{"formula": "amorphous Si₃N₄ with 4.3×10¹⁴ cm⁻² NH₂ and 4.3×10¹⁴ cm⁻² NH", "case": "reaction N-H* + SiMe(NMe2)3 → N-SiMe(NMe2)2* + HNMe2 (SiMe(NMe2)3 = tris(dimethylamino)(methyl)silane), A = 1.16 nm², P = 10 Pa", "xc": "transition-state theory on HSE06-D3(BJ)//r2SCAN+rVV10", "remark": "r2SCAN+rVV10 missed its lab check on sticking probabilities; its edge-sharing tetrahedra may be unusually reactive; one patch of a glass that a learned potential made; the slab has a lower form", "Arrhenius Ea of the reaction from the adsorbed state at 250 °C [eV]": 1.57, "log10 k_fwd (k_fwd in s⁻¹, adsorbed reactant) at 250 °C": -4.4, "log10 of the back-reaction rate constant in s⁻¹ at 250 °C": -8.0, "log10 of the probability of reaction per gas-surface collision at 250 °C": -15.4}
{"formula": "OH-terminated amorphous Al₂O₃ (7.2 OH nm⁻²)", "case": "reaction [C2H3O2]* + MoCp2H2 → H* + [C2H3O2]MoH(C5H5)2* (MoCp2H2 = bis(cyclopentadienyl)dihydridomolybdenum) at a full inhibitor layer of acetic acid (bound by AcOH + OH* → C2H3O2* + H2O; 5.4 per nm²), less one molecule per cell,, A = 1.11 nm², P = 10 Pa", "xc": "transition-state theory on optB88-vdW//r2SCAN+rVV10", "remark": "not checked against measurements; from a constrained structure, not a true saddle; one patch of a glass that a learned potential made; the reference layer relaxed to a lower form; the slab has a lower form; with estimated vibrations", "Arrhenius Ea of the reaction from the adsorbed state at 250 °C [eV]": 1.97, "log10 k_fwd (k_fwd in s⁻¹, adsorbed reactant) at 250 °C": -6.7, "log10 of the back-reaction rate constant in s⁻¹ at 250 °C": 10.6, "log10 of forward reaction events per site per second at 250 °C, disregarding the reverse reaction": -11.1}
{"formula": "OH-terminated amorphous HfO₂ (6.7 OH nm⁻²)", "case": "reaction [C4H10O3P]H* + Hf(OtBu)4 → [C4H10O3P]Hf(OtBu)3* + tBuOH (Hf(OtBu)4 = tetrakis(tert-butoxo)hafnium) at a full inhibitor layer of butylphosphonic acid (bound by BuPO3H2 + OH* → PC4H10O3* + H2O; 3.3 per nm²), A = 1.19 nm², P = 10 Pa", "xc": "transition-state theory on HSE06-D3(BJ)//r2SCAN+rVV10", "remark": "not checked against measurements; crowded by its periodic images; one patch of a glass that a learned potential made; with estimated vibrations", "Arrhenius Ea of the reaction from the adsorbed state at 250 °C [eV]": 1.43, "log10 k_fwd (k_fwd in s⁻¹, adsorbed reactant) at 250 °C": -3.4}
{"formula": "clean Ru(0001)", "case": "reaction Ru(EtCp)2 → C14H17Ru* + H* (by C-H scission; Ru(EtCp)2 = bis(ethylcyclopentadienyl)ruthenium) at a full inhibitor layer of HCOOH (bound by HCOOH → CHO2* + ½ H2; 7.6 per nm²), less one molecule per cell,, A = 1.57 nm², P = 10 Pa", "xc": "transition-state theory on rev-vdW-DF2//r2SCAN+rVV10", "remark": "not checked against measurements; an unconfirmed saddle; with estimated vibrations", "Arrhenius Ea of the reaction from the adsorbed state at 250 °C [eV]": 1.21, "log10 k_fwd (k_fwd in s⁻¹, adsorbed reactant) at 250 °C": 1.1, "log10 of the back-reaction rate constant in s⁻¹ at 250 °C": 12.7, "log10 of the probability of reaction per gas-surface collision at 250 °C": -11.2}
{"formula": "hydroxylated m-ZrO₂(-111) slab carrying 4.5 bridging OH per nm²", "case": "reaction HfCpCl3 → Hf(C5H5)Cl2* + Cl* (HfCpCl3 = trichloro(cyclopentadienyl)hafnium), A = 1.33 nm², P = 10 Pa", "xc": "transition-state theory on HSE06-D3(BJ)//r2SCAN+rVV10", "remark": "r2SCAN+rVV10 missed its lab check on sticking probabilities; includes a rearrangement of the surface", "Arrhenius Ea of the reaction from the adsorbed state at 250 °C [eV]": 0.83, "log10 k_fwd (k_fwd in s⁻¹, adsorbed reactant) at 250 °C": 4.3, "log10 of forward reaction events per site per second at 250 °C, disregarding the reverse reaction": 3.9}
{"formula": "bare TiN(100)", "case": "reaction BuSH → SBu* + H* (by S-H scission, on the surface's metal atoms; BuSH = butanethiol), 1.16 nm² cell, gas at 10 Pa", "xc": "transition-state theory on rev-vdW-DF2//r2SCAN+rVV10", "remark": "this method missed its lab check on sticking probabilities; a structure isn't fully relaxed", "Arrhenius Ea of the reaction from the adsorbed state at 250 °C [eV]": 0.60, "log10 k_fwd (k_fwd in s⁻¹, adsorbed reactant) at 250 °C": 7.6, "log10 of the back-reaction rate constant in s⁻¹ at 250 °C": 6.0, "log10 of the probability of reaction per gas-surface collision at 250 °C": -2.0}
{"formula": "OH-terminated amorphous SiO₂ (4.1 OH nm⁻²)", "case": "reaction O-H* + Ru(PhEt)(Et-chd) → O-Ru(PhEt)(Et-chd·H)* (Ru(PhEt)(Et-chd) = (1-ethyl-1,4-cyclohexadiene)(ethylbenzene)ruthenium) at a full inhibitor layer of acetic acid (bound by AcOH + OH* → C2H3O2* + H2O; 3.4 per nm²), less one molecule per cell,, A = 1.45 nm², P = 10 Pa", "xc": "transition-state theory on rev-vdW-DF2//r2SCAN+rVV10", "remark": "not checked against measurements; a spectator ligand has slipped on or left its metal; an unconfirmed saddle; crowded by its periodic images; one patch of a glass that a learned potential made; the slab has a lower form; with estimated vibrations", "Arrhenius Ea of the reaction from the adsorbed state at 250 °C [eV]": 1.73, "log10 k_fwd (k_fwd in s⁻¹, adsorbed reactant) at 250 °C": -3.6, "log10 of forward reaction events per site per second at 250 °C, disregarding the reverse reaction": -12.5}
{"formula": "clean W(110)", "case": "reaction Mo(NtBu)2(NMe2)2 → Mo(NtBu)2(NMe2)* + NMe2* (Mo(NtBu)2(NMe2)2 = bis(tert-butylimido)bis(dimethylamido)molybdenum) at a full inhibitor layer of butanethiol (bound by BuSH → C4H9* + S* + ½ H2; 2.7 per nm²), A = 1.48 nm², P = 10 Pa", "xc": "transition-state theory on optB88-vdW//r2SCAN+rVV10", "remark": "not checked against measurements; an unconfirmed saddle; the inhibitors move aside, over an unknown barrier; with estimated vibrations", "Arrhenius Ea of the reaction from the adsorbed state at 250 °C [eV]": 1.46, "log10 k_fwd (k_fwd in s⁻¹, adsorbed reactant) at 250 °C": -4.8, "log10 of the back-reaction rate constant in s⁻¹ at 250 °C": 5.2, "log10 of forward reaction events per site per second at 250 °C, disregarding the reverse reaction": -10.6}
{"formula": "clean Cu(111)", "case": "reaction RuO4 → RuO3* + O* at a full inhibitor layer of 2,2,6,6-tetramethyl-3,5-heptanedione (enol) (bound by Hthd → C11H19O2* + ½ H2; 1.3 per nm²), A = 1.48 nm², P = 10 Pa", "xc": "transition-state theory on r2SCAN+rVV10", "remark": "not checked against measurements; from a constrained structure, not a true saddle; the inhibitors move aside, over an unknown barrier; with estimated vibrations", "Arrhenius Ea of the reaction from the adsorbed state at 250 °C [eV]": 0.66, "log10 of the pre-exponential factor for the reaction from the adsorbed state in s⁻¹ at 250 °C": 13.2, "log10 k_fwd (k_fwd in s⁻¹, adsorbed reactant) at 250 °C": 6.8, "log10 of the back-reaction rate constant in s⁻¹ at 250 °C": 10.9, "log10 of forward reaction events per site per second at 250 °C, disregarding the reverse reaction": 4.3}